[hybrid DFT (HSE06)] BNaS2 (R-3c, rhombohedral), Te atom occupying a S lattice site (Te_S) (2-fold site), site fraction 1/24: lattice constant a = 15.24 Å, c lattice constant = 7.661 Å, mean distance between the dopant and its 2 nearest neighbours = 2.152 Å, volumetric strain based on volume per atom = 2.752 %
[DFT (PBEsol)] NaPb2RbSb2 (Cm, monoclinic): Hill-averaged shear modulus G_H = 10.32 GPa, Young's modulus (Voigt–Reuss–Hill average) = 26.58 GPa, Hill-averaged Poisson ratio = 0.287, polycrystalline P-wave velocity = 2.411 km/s, shear sound speed (polycrystalline) = 1.318 km/s, Debye characteristic temperature from elastic data = 132.9 K
[r²SCAN+D4] CdS2SeZn2 (11-20) surface (R3m, rhombohedral), 5.9 Å slab: surface energy = 0.48 J/m2
[r²SCAN+rVV10] Cl6Li2Os (R-3, rhombohedral), 2D sheet, layer count 2: WF = 6.26 eV
[WC] GeYZr (I4/mmm, tetragonal), Al atom occupying a Ge lattice site (Al_Ge), site fraction 1/10 (remark: doubtful: it includes the strain energy of another functional's geometry): substitution energy E_sub = 1.57 eV
[r²SCAN+D3(BJ)-ATM] S4Se3SiY8 (R-3m, rhombohedral), neutral vacancy on the S sublattice (V_S) (site 2 of 2), pure-element reservoirs, 32-atom supercell: E_form = 5.10 eV
[DFT (PBEsol)] SrPdIn (P-6m2), neutral Sr vacancy, 36-atom cell, from the pure elements (remark: doubtful): E_form = 2.60 eV
[DFT (PBEsol)] AuNi2Zn, (100) slab, about 8 Å thick, orientation given in the ordered crystal's axes, with platinum in place of the outermost gold: WF = 5.17 eV